First-principles data

Task: estimate the HSE06 on r²SCAN geometries result for an O atom (bonded to 2 In and 1 Ga; 3.70 Å from the defect) at an O vacancy (charge +2; the missing O was bonded to 3 In; nearest metals In at 2.2 Å, In at 2.3 Å, In at 2.4 Å, Ga at 3.6 Å and Ga at 3.8 Å) in amorphous indium-gallium oxide (3:1 In:Ga) (remark: such values missed their lab check; a learned potential made the glass; includes a lasting rearrangement of the glass).
Answer: C_Q (e²qQ/h) of ¹⁷O 4.58 MHz

Task: estimate the HSE06 on r²SCAN+rVV10 geometries result for an antiparallel bilayer of MgCl2 on HfS2 in AbC BaC stacking (sites lettered from the bottom, anions in capitals, strained to a common lattice) (remark: not checked against measurements).
Answer: calculated band gap E_g 2.07 eV

Q: What does rev-vdW-DF2 give for an ordered monolayer of the alkyne C14H26 (R-C≡CH → RCC* + ½ H2, R = dodecyl) on adsorbate-free NiAl(110) (areal density 3.46 nm⁻², 2-molecule supercell)?
A: The total number of gauche linkages in the tails is 0 per cell, the average number of bonds formed with the substrate is 5.5 per molecule, the average C–Al bond length (molecule–surface) is 2.17 Å and the average C–Ni bond length (molecule–surface) is 2.07 Å.

Task: estimate the optB88-vdW//rev-vdW-DF2 result for the reaction 4 [Al(N(CH3)2)3]2(g) + TaBr5(g) → Al3Ta(s) + 5 Al(N(CH3)2)2Br(g) + 7 HN(CH3)2(g) + 7 CH3NCH2(g) (remark: this method missed its lab check, putting depositions too far uphill).
Answer: reaction energy (electronic) 17.99 eV, Gibbs free energy of reaction at 200 °C and 1 bar partial pressure of each gas 5.18 eV, Gibbs free energy of reaction at 300 °C and 1 bar partial pressure of each gas 2.71 eV and Gibbs free energy of reaction at 400 °C and 1 bar partial pressure of each gas 0.26 eV